Calculated properties

compound  space group  case  theory  computed band gap [eV]
GeSi2  I-4m2  -1% biaxial strain in the (001) plane  HSE06  1.04